Calculated properties

Si3As4 in P-43m by revPBE+D3(BJ) -> G_Hill 48.81 GPa, polycrystalline Young's modulus (Hill) 118.2 GPa, elastic modulus C11 113.6 GPa, elastic modulus C12 45.53 GPa, elastic modulus C44 62.12 GPa, ν_VRH 0.211
PbSbAsO6 in P312 by SevenNet-0 (machine-learned potential) -> G_Hill 41.42 GPa, polycrystalline Young's modulus (Hill) 108.5 GPa, frequency of the highest optical mode at Γ in the computed cell 647.8 cm⁻¹, enthalpy of mixing ΔH_mix from the P-31m end members PbSb2O6 and PbAs2O6 16.85 meV atom⁻¹, ν_VRH 0.309, longitudinal sound speed in the polycrystalline material 4.822 km/s
InScGa2Al2N6 in Cm by PET-OMat-S+D3(BJ) (machine-learned potential) -> G_Hill 80.56 GPa, polycrystalline Young's modulus (Hill) 207.8 GPa, frequency of the highest optical mode at Γ in the computed cell 712.0 cm⁻¹, enthalpy of mixing ΔH_mix from the Cm end members InGa3Al2N6 and InSc3Al2N6 12.21 meV atom⁻¹, ν_VRH 0.290, longitudinal sound speed in the polycrystalline material 7.403 km/s
Al2SbAs in P-4m2 by DFT-PBE -> G_Hill 33.62 GPa, polycrystalline Young's modulus (Hill) 84.37 GPa, enthalpy of mixing ΔH_mix from the F-43m end members AlSb and AlAs 32.70 meV atom⁻¹